First-principles data

Compound, Space group, Functional, Remark, Result, experimental value
Mg2Sc3TiS8, R-3m, r2SCAN, -, shear modulus μ 28 GPa; Young modulus 76 GPa, -
c-boron monoarsenide, -, r2SCAN+rVV10, -, bulk elastic modulus 143 GPa, bulk modulus = 148 GPa (cubic)
GdNi2, Fd-3m, BEEF-vdW, -, V/N 16.0 A^3/atom, -
(11-20)-oriented rhombohedral Sr7Hf(BO3)6 surface, #148, r2SCAN, about 1.2 eV more on a face of like energy, χ (semilocal DFT) -0.44 eV; ionization potential (semilocal DFT) 4.43 eV, -